Computed values

DFT-PBEsol predicts that Cu$_{2}$IrBa (space group R$\bar{3}$m) has a lowest zone-center optical phonon frequency (negative if imaginary) of 48.43 cm^-1.
DFT (LDA) predicts that In$_{6}$AuAg$_{2}$Ni$_{3}$Pd$_{3}$ (space group R3) (remark: doubtful: it includes the strain energy of another functional's geometry) has a ΔH$_{f}$ of -0.3 eV atom⁻¹.